Computed values

crystal; space group; case; functional; remark; result
aqueous conversion of [Cu(C2H3O2)(H2O)] (linear, singlet, ligand bound by 1 carboxyl O) to [Cu(C2H3O2)(H2O)3] (tetrahedral, singlet, ligand bound by 1 carboxyl O); -; "balanced by liquid water; ligand, in any protonation state: acetate"; PBE0-D3(BJ)/SMD//B3LYP-D4 with no outer waters; not checked against measurements; standard-state Gibbs free energy change (25 °C) 32.5 kJ/mol
titanium aluminide (TiAl); P4/mmm; S in an interstitial position, P_S2 = 1 bar, solid solution only, compounds not considered; r2SCAN+rVV10 on rescaled r2SCAN geometries; "not checked against measurements; run without spin, though r2SCAN would give the crystal moments"; "log10 of the equilibrium concentration of dissolved S in atoms per host atom at 400 °C -3.2; log10 of the equilibrium concentration of dissolved S in atoms per host atom at 800 °C -4.0"
N_O in a-InGaZnO4 (cooling rate 3 K/ps); -; site average, EF at the conduction-band edge, referenced to ½N2 and ½O2; HSE06; "a learned potential made the glass; not checked against measurements, and a related check on crystals missed; a single hole may be bound too weakly"; formation energy in charge state 0 4.70 eV
Mo(110) (clean surface); -; "reaction Mo(C6H6)2 → C12H11Mo* + H* (by C-H scission) at a full inhibitor layer of aniline (bound by aniline → C6H6N* + ½ H2; 2.6 per nm²), less one molecule per cell,, 1.54 nm² periodic slab model"; r2SCAN+rVV10; -; "Bader charge on the reacting Mo atom in the transition state 0.24 e; Bader charge on the reacting C atom in the transition state -0.41 e; Bader charge on the reacting H atom in the transition state -0.13 e"
reaction Al(N(CH3)2)3* + Ti(N(CH3)2)2Cl2* → Al(N(CH3)2)3Cl* + Ti(N(CH3)2)2Cl* on Al-terminated Al3Ti(110); -; -; RPBE//rev-vdW-DF2; "close to its periodic image, so may depend on the cell's size; a much lower path may exist"; Ea relative to separately adsorbed reactants 1.51 eV
amorphous SiO2 with 4.1 OH/nm²; -; inhibitor layer of butyl(dimethylamino)dimethylsilane (bound by SiMe2(nBu)(NMe2) + H* → SiC6H15* + C2H7N), 1.45 nm² periodic slab model; ωB97M-V//r2SCAN+rVV10; "r2SCAN+rVV10 missed its lab check on layers' densities and losses; one patch of a glass that a learned potential made; the slab has a lower form"; saturation coverage θ_sat (filled until no sites remain or further molecules gain over 0.6 eV less than the first) 2.8 molecules per nm²
reaction 3 Ir(CH2CHCH2)(CO)3(g) + 15 SiH2I2(g) → Ir3Si5(s) + 10 SiHI3(g) + 3 CH3CHCH2(g) + 9 CO(g) + 17/2 H2(g); -; -; RPBE//rev-vdW-DF2; this method missed its lab check, putting depositions too far uphill; "reaction energy (electronic) -0.69 eV; reaction Gibbs energy at 200 °C with all gaseous species at partial pressures of 1 bar -8.16 eV; reaction Gibbs energy at 300 °C with all gaseous species at partial pressures of 1 bar -9.60 eV; reaction Gibbs energy at 400 °C with all gaseous species at partial pressures of 1 bar -11.05 eV"
amorphous In-Ga-Zn oxide (In:Ga:Zn = 2:1:2); -; "O atom (bonded to 2 In and 1 Ga; 3.25 Å from the defect) at an O vacancy holding one H (charge +1; as H on metal; the missing O was bonded to 2 In, 1 Ga and 1 Zn; nearest metals Zn at 1.9 Å, In at 2.2 Å, Ga at 2.4 Å, In at 2.6 Å and Zn at 3.1 Å)"; r2SCAN; "not checked against measurements; a learned potential made the glass; without the cell's charged background, about 0.2 eV higher per unit of positive charge; with the core hole its sign may differ"; "initial-state O 1s core-level binding energy shift relative to the O average in the defect-free film -0.35 eV; initial-state ΔBE(O 1s) vs. the same atom without the defect 0.10 eV"
amorphous Si3N4 with 4.3 NH2 and 4.3 NH per nm²; -; reaction N-H* + SiH2(NEt2)2 → N-SiH(NEt2)2* + H2 (SiH2(NEt2)2 = bis(diethylamino)silane), 2.33 nm² cell, gas at 10 Pa; transition-state theory on rev-vdW-DF2//r2SCAN+rVV10; "this method missed its lab check on sticking probabilities; its edge-sharing tetrahedra may be unusually reactive; one patch of a glass that a learned potential made; the slab has a lower form; with estimated vibrations"; log10 k_fwd (k_fwd in s⁻¹, adsorbed reactant) at 250 °C -0.9
solid Mo(C8H10)(CO)3 (C8H10 has SMILES Cc1cccc(C)c1); -; molecular crystal, space group P21/m, 2 formula units per primitive cell, hypothetical packing copied from the Cr analogue; PBE0-D4//rev-vdW-DF2; "the same calculation in rev-vdW-DF2 missed its lab check on differences between like compounds; melting and decomposition are ignored; this method overstates metal-organics' vapor pressures, on average over tenfold"; "base-10 logarithm of the vapor pressure in Pa at 25 °C -1.4; base-10 logarithm of the vapor pressure in Pa at 75 °C 1.1; base-10 logarithm of the vapor pressure in Pa at 125 °C 2.9; base-10 logarithm of the vapor pressure in Pa at 175 °C 4.3; equilibrium sublimation temperature at p = 1 Torr 375 K"
homonuclear pair of neutral thallium atoms in isolation; -; lowest-energy electronic state found; scalar-relativistic r2SCAN; -; "HOMO energy at 1.6 Å -5.23 eV; HOMO energy at 1.8 Å -4.82 eV; HOMO energy at 2 Å -4.53 eV; HOMO energy at 2.2 Å -4.30 eV; HOMO energy at 2.4 Å -4.10 eV; HOMO energy at 2.6 Å -3.92 eV"
one F atom replacing one O atom in amorphous In-Ga-Zn oxide (In:Ga:Zn atomic ratio 4:2:3); -; oxygen site, original nearest neighbors: Ga 1.85 Å, In 2.09 Å, In 2.14 Å; HSE06 (relaxed in HSE06); "a learned potential made the glass; not checked against measurements; one site in one model"; (+/-) defect level below the bottom of the conduction band -0.64 eV
CrB-type niobium monoboride; -; -; r2SCAN; not checked against measurements; open-sheet share of the Fermi surface area 99 %
Ru(0001) (clean surface); -; "reaction Hf(MeCp)2Me(OMe) → C14H19HfO* + H* (by C-H scission; Hf(MeCp)2Me(OMe) = methoxo(methyl)bis(methylcyclopentadienyl)hafnium) at a full inhibitor layer of acetic acid (bound by AcOH → C2H3O2* + ½ H2; 7.6 per nm²), 1.57 nm² periodic slab model"; r2SCAN+rVV10; "not checked against measurements; from a constrained structure, not a true saddle; the inhibitors move aside, over an unknown barrier"; "TS energy relative to separated reactants 3.78 eV; activation barrier relative to the adsorbed state 4.38 eV; ΔE‡ shift of the TS level by the inhibitor (inhibited − uninhibited, best site on each) 6.10 eV"
Pca2_1 ZrO2 (101) slab in vacuum (6 cation layers); -; P along [001], double-sided H2O adsorption (3 per face) with 1 H⁺ removed at P+ and re-adsorbed at P−, all per 37 Å² cell; PBEsol on r2SCAN+rVV10 geometries; not checked against measurements; "surface energy per unit area (mean of both faces, relative to the crystal and free H2O at 0 K) -0.17 J m-2; excess energy over the bulk monoclinic (P21/c) polymorph and free H2O molecules at 0 K -14.6 meV per cation; ΔE_bulk of the parent phase relative to the m-phase (P21/c) 52.3 meV per cation; H2O uptake energy per cell with respect to the clean slab (negative values favor uptake) -8.672 eV"
P4mm PbTiO3(001) slab between two SrO-terminated SrRuO3(001) electrodes held at the same potential; -; thickness 17 cation planes, terminated by TiO2, in-plane biaxial strain -3%, SrRuO3 in the cubic perovskite structure strained to match the ferroelectric, abrupt junctions, single-domain state; spin-polarized r2SCAN+rVV10 on geometries relaxed without spin; "the same calculation in r2SCAN+rVV10 missed its lab check; sensitive to spin; carriers spilled into the film in r2SCAN+rVV10, so barriers and fields reflect a pinned band edge, not the interface; includes any change in the interface's bonding"; change in electron Schottky barrier height on polarization reversal (P away from minus toward the electrode) 2.40 eV